A neutral Mg vacancy (next to 5 Al, 5 Mg and 2 Sr) in SrMg7Al5 (space group Cm) (26-atom cell, from the pure elements) was studied in optB86b-vdW (remark: doubtful: it includes the strain energy of another functional's geometry), where its E_f equals 0.83 eV.

a (001)-oriented tetragonal CrNi2 surface (space group I4/mmm) (21.3 Å thick film) was studied in r2SCAN+rVV10 (remark: doubtful: it includes the strain energy of another functional's geometry), where its surface formation energy equals 2.80 J m-2.

Within PET-MAD-S 1.6 (machine-learned potential), the (100) surface of Ra2TeF2 (space group I4/mmm) (6.6 Å film) is found to have a surface formation energy of 0.77 J m-2.

Zn on the Ge site in hexagonal GeSb4Te7 (space group P-3m1) (sublattice concentration 1/4) was studied in HSE06, where its theoretical widest gap in the density of states around EF equals 0.458 eV and its theoretical E_LUMO − E_HOMO equals 0.458 eV. As measured, GeSb4Te7 (amorphous) has an optical gap of 0.5 eV (film, optical transmission).

Within HSE06, a neutral vacancy on the Y sublattice in hexagonal Y3NiZn2Al3 (space group P-62m) (27-atom supercell, referenced to the pure elements) (remark: doubtful: it includes the strain energy of another functional's geometry) is found to have an E_f of 3.53 eV.

triclinic Hf4Mn2Fe3Co3 (space group P-1) was studied in r2SCAN, where its density of states within about 0.4 eV of the Fermi energy equals 0.541 states/eV per atom, its spin polarisation near the Fermi level equals -13.48 % and its largest local spin magnetic moment μ_spin equals 2.960 μB.

The (100) surface of KFeAgF6 (space group C2) (8.8 Å film) was studied in optB88-vdW (remark: doubtful: it includes the strain energy of another functional's geometry), where its surface formation energy equals 0.51 J m-2.

Within PBEsol, a (100)-oriented monoclinic HfO2 surface (space group C2/m) (5.2 Å thick film) is found to have a surface formation energy of 1.10 J m-2.

monoclinic Ge3Si (space group P21/m) was studied in HSE06, where its theoretical Eg equals 0.76 eV.

Within SevenNet-l3i5 (machine-learned potential), cubic Zr4CuSe4S4 (space group F-43m) is found to have a polycrystalline longitudinal sound velocity of 4.342 km/s, a S-wave velocity of the polycrystalline material of 2.241 km/s and a Debye temperature (elastic) of 262.8 K.

Bi on the Cu site in tetragonal CuO (space group P42/mmc) (sublattice concentration 1/16) was studied in r2SCAN, where its density of states within about 0.4 eV of the Fermi energy equals 0.543 states/eV per atom.

cubic TaNb3Fe12 (space group Im-3m) was studied in PBEsol, where its heat of formation equals -0.04 eV per atom.

orthorhombic MoCoGe (space group Pnma) was studied in r2SCAN, where its density of states within about 0.4 eV of the Fermi energy equals 0.837 states/eV per atom.

Within LDA, a neutral O vacancy (site 7 of 7) in Na2S2O7 (space group P-1) (44-atom cell) is found to have a theoretical widest gap in the density of states around EF of 4.601 eV and a theoretical E_LUMO − E_HOMO of 4.601 eV.

Within r2SCAN+rVV10, a (001)-oriented orthorhombic PbBrI surface (space group Pnma) (10.6 Å thick film) (remark: doubtful: it includes the strain energy of another functional's geometry) is found to have a surface formation energy of 0.35 J m-2.

a (100)-oriented orthorhombic BaMgS2 surface (space group Pnma) (3.6 Å thick film) was studied in r2SCAN+SOC, where its electron affinity equals 1.96 eV.

Cl on the Br site in tetragonal CuGaBr4 (space group I-4) (sublattice concentration 1/20) was studied in LDA (remark: doubtful: it includes the strain energy of another functional's geometry), where its energy of substitution equals -0.17 eV.

Within r2SCAN, W on the Ta site (site 3 of 3) in rhombohedral Ta5V2C7 (space group R-3m) (6.67% W-doped) is found to have a unit-cell parameter a of 3.107 Å, a lattice parameter c of 52.74 Å, a ⟨d⟩ from the doped site to its 6 NNs of 2.185 Å and an atomic volume change ΔΩ/Ω0 of -0.365 %.

a (10-10)-oriented trigonal LiYCu2P2 surface (space group P-3m1) (13.6 Å thick film) was studied in HISS (remark: doubtful: it includes the strain energy of another functional's geometry), where its surface formation energy equals 1.57 J m-2.

Within r2SCAN, a (001)-oriented monoclinic YIrO4 surface (space group P21/c) (7.2 Å thick film) is found to have an IP of 5.01 eV.

A neutral vacancy on the Ru sublattice (11-fold site) in hexagonal ZrRu6P4 (space group P-6m2) (33-atom supercell, referenced to the pure elements) was studied in MACE-MPA-0 (machine-learned potential), where its E_f equals 1.40 eV.

trigonal Ti3GaCN (space group P-3m1) was studied in r2SCAN, where its density of states within about 0.4 eV of the Fermi energy equals 0.392 states/eV per atom.

The (001) surface of MgZrRh (space group Pnma) (16.3 Å film) was studied in r2SCAN+rVV10, where its density of states within about 0.2 eV of the Fermi energy equals 0.667 states/eV per atom.

Sn on the Bi site (site 2 of 2) in rhombohedral LaScBi2O6 (space group R3) (sublattice concentration 1/6) was studied in r2SCAN, where its energy of substitution equals -0.12 eV.